{"compound": "MgTaPd6", "space_group": "P4/mmm, #123", "method": "DFT (r2SCAN)", "density of states within about 0.4 eV of the Fermi energy [states/eV per atom]": 0.489}
{"compound": "BaAgSF", "space_group": "P4/nmm, #129", "method": "hybrid DFT (HSE06)", "calculated band gap E_g [eV]": 2.50}
{"compound": "Ag2HgBr2I2", "space_group": "P2, #3", "system": "neutral Hg self-interstitial (Hg_i), 28-atom cell", "method": "evGW0@r²SCAN", "remark": "doubtful", "calculated width of the largest electronic gap close to E_F [eV]": 2.017}
{"compound": "HfPdSi", "space_group": "P31m", "system": "neutral Pd-on-Si antisite (next to 3 Hf and 6 Pd), 27-atom cell, from the pure elements", "method": "DFT (LDA)", "remark": "doubtful: it includes the strain energy of another functional's geometry", "defect formation enthalpy ΔH_f [eV]": 0.92}
{"compound": "RhPt3Sb8", "space_group": "R-3, #148", "system": "(0001) surface, 3.7 Å film", "method": "SOGGA", "density of states within about 0.2 eV of the Fermi energy [states/eV per atom]": 0.418}
{"compound": "B2 LaAg", "method": "WC", "density of states within about 0.2 eV of the Fermi energy [states/eV per atom]": 1.103, "mean carrier speed at the Fermi energy [10⁵ m/s]": 4.413}
{"compound": "FeCo2B", "system": "(010)-oriented slab, about 10 Å thick, with Ni for the outermost Co", "method": "hybrid DFT (HSE06)", "remark": "doubtful", "electron work function [eV]": 3.83}
{"compound": "Ti2NbRu3", "space_group": "P4/mmm, #123", "method": "DFT (r2SCAN)", "length of lattice vector a [Å]": 3.072, "c [Å]": 18.88}
{"compound": "MgZrCo", "space_group": "Cmcm, #63", "method": "rVV10", "density of states within about 0.2 eV of the Fermi energy [states/eV per atom]": 0.686}
{"compound": "ZnHg3Te4", "space_group": "Pmn21", "method": "DFT (r2SCAN)", "E_form [eV per atom]": -0.28}
{"compound": "Sc4BBrCl4", "space_group": "C2/m, #12", "method": "DFT (PBEsol)", "cell volume per atom [Å³/atom]": 20.7}
{"compound": "Nb2W", "space_group": "I4/mmm, #139", "method": "DFT (r2SCAN)", "density of states within about 0.2 eV of the Fermi energy [states/eV per atom]": 0.957, "mean carrier speed at the Fermi energy [10⁵ m/s]": 5.350}